First-principles data

crystal & symmetry & functional & result \\
\hline
SrAgO2 & P4/mmm & DFT (r2SCAN) & absorption cross section per unit volume of a small sphere in water from 400 to 700 nm 32 μm²/μm³; absorption cross section per unit volume of a small sphere in water from 700 to 1350 nm 9.5 μm²/μm³ \\
Na2LiBr3 & C2/m & r2SCAN+rVV10 & electron effective mass m* 0.34 m_0 \\
C10H6Cl4O2P2 & P2_1 & r2SCAN+rVV10 & first-neighbor distance r(C–H) 1.08 angstrom; nearest-neighbour C–C distance 1.37 angstrom; first-neighbor distance r(P–O) 1.47 angstrom; first-neighbor distance r(P–Cl) 2.01 angstrom \\
Sr2MnN3 & P-1 & DFT (r2SCAN) & elastic constant C24 4.0 GPa; elastic constant C25 3.1 GPa; elastic constant C26 5.9 GPa; elastic constant C34 12.4 GPa; elastic constant C35 -4.5 GPa; elastic constant C36 -0.1 GPa \\